When Al<sub>2</sub>CuPt<sub>9</sub> [P4/mmm] is calculated with DFT (r2SCAN), the interband ε<sub>2</sub> at 3 eV is 12 and the interband ε<sub>2</sub> at 5 eV is 5.6.
When InMgCaSr [F-43m] is calculated with DFT (r2SCAN), the real dielectric function ε<sub>1</sub>(633 nm) is -5.7 and the imaginary dielectric function ε<sub>2</sub>(633 nm) is 20.
We ran DFT (r2SCAN) on Zr2TiNi3PdAs4 [Pm] and found that its plasma frequency ω<sub>p</sub> is 1.16 eV, its rms Fermi velocity ⟨v_F²⟩^(1/2) is 2.27 ×10⁵ m/s, its ρ<sub>0λ</sub> product is 92.9 ×10⁻¹⁶ Ω m², its min. plasma freq. is 0.99 eV, its largest principal plasma frequency is 1.30 eV and its ρλ along the most favorable axis is 72.8 ×10⁻¹⁶ Ω m².
We ran DFT (r2SCAN) on ordered BaPt<sub>3</sub>In<sub>0.5</sub>Al<sub>0.5</sub> [R-3m] and found that its optical reflectivity R at 450 nm is 53 %, its optical reflectivity R at 550 nm is 51 %, its optical reflectivity R at 633 nm is 54 % and its optical reflectivity R at 650 nm is 55 %.
We ran DFT (r2SCAN) on Rh<sub>3</sub>EuB<sub>2</sub> [P6/mmm] and found that its interband ε<sub>2</sub> at 3 eV is 11 and its interband ε<sub>2</sub> at 5 eV is 7.6.
We ran r²SCAN+U on CrMgF<sub>6</sub> [P312] and found that its main component V<sub>zz</sub> of the EFG tensor at Mg is -0.33 ×10²¹ V/m², its (V<sub>xx</sub> − V<sub>yy</sub>)/V<sub>zz</sub> at the Mg site is 0.00, its magnitude of the Mg quadrupole coupling constant is 1.57 MHz, its highest NQR transition frequency for Mg is 0.470 MHz, its main component V<sub>zz</sub> of the EFG tensor at Cr is 10.3 ×10²¹ V/m² and its (V<sub>xx</sub> − V<sub>yy</sub>)/V<sub>zz</sub> at the Cr site is 0.00.
We ran DFT (r2SCAN) on SrCaRuO4 [I4mm] and found that its interband ε<sub>2</sub> at 0.5 eV is 0.97, its interband ε<sub>2</sub> at 0.75 eV is 0.23, its interband ε<sub>2</sub> at 1 eV is 0.11, its interband ε<sub>2</sub> at 1.25 eV is 0.05, its interband ε<sub>2</sub> at 1.5 eV is 0.03 and its interband ε<sub>2</sub> at 2 eV is 0.09.
When Zn<sub>3</sub>CuTa<sub>2</sub> [P6<sub>3</sub>/mmc] is calculated with DFT (r2SCAN), the main component V<sub>zz</sub> of the EFG tensor at Ta is 2.00 ×10²¹ V/m², the (V<sub>xx</sub> − V<sub>yy</sub>)/V<sub>zz</sub> at the Ta site is 0.00, the magnitude of the Ta quadrupole coupling constant is 153 MHz, the highest NQR transition frequency for Ta is 32.9 MHz, the main component V<sub>zz</sub> of the EFG tensor at Cu is 2.87 ×10²¹ V/m² and the (V<sub>xx</sub> − V<sub>yy</sub>)/V<sub>zz</sub> at the Cu site is 0.00.
When cubic Laves phase Mo<sub>2</sub>Zr is calculated with DFT (r2SCAN), the partial DOS of Zr 4d states at E<sub>F</sub> per eV and Zr atom is 0.44 and the partial DOS of Mo 4d states at E<sub>F</sub> per eV and Mo atom is 0.41.
We ran r²SCAN+rVV10 on Y<sub>2</sub>LaTe<sub>3</sub> [P-3m1] and found that its ⟨q<sub>Bader</sub>⟩(La) is 1.42 e, its ⟨q<sub>Bader</sub>⟩(Y) is 1.66 e and its ⟨q<sub>Bader</sub>⟩(Te) is -1.58 e.
When Ag<sub>2</sub>LaCa [Fm-3m] is calculated with DFT (r2SCAN) (remark: metallic, and in good metals electrons carry most of the heat), the Wiedemann–Franz estimate of κ<sub>e</sub> at room temperature is 28 W/mK, the K/G is 2.52, the longitudinal wave velocity is 3.51 km/s, the shear sound velocity is 1.79 km/s, the average sound velocity is 2.00 km/s, the Debye temperature θ<sub>D</sub> is 201 K and the κ<sub>min</sub> is 0.45 W/mK.
When PtNbTa<sub>2</sub> [P4<sub>2</sub>/mmc] is calculated with DFT (r2SCAN), the ⟨V<sub>Bader</sub>⟩(Ta) is 15.6 Å³, the ⟨V<sub>Bader</sub>⟩(Nb) is 14.9 Å³ and the ⟨V<sub>Bader</sub>⟩(Pt) is 22.9 Å³.
We ran DFT (r2SCAN) on Zn3BeSe4 [P-43m] and found that its elastic modulus c<sub>11</sub> is 98.7 GPa, its elastic modulus c<sub>12</sub> is 53.3 GPa and its elastic modulus c<sub>44</sub> is 46.3 GPa.
When Rb<sub>3</sub>OsO<sub>6</sub>H<sub>2</sub> [P2<sub>1</sub>/m] is calculated with DFT (r2SCAN), the electron effective mass along a is 22 m₀ and the m<sub>e</sub>* along b is 24 m₀.
We ran DFT (r2SCAN) on CePdZn [P-62m] and found that its average volume per atom is 21 Å³/atom.
We ran DFT (r2SCAN) on Nb2CoZn3 [P63/mmc] and found that its (ρλ)_max (worst transport axis) is 17.6 ×10⁻¹⁶ Ω m².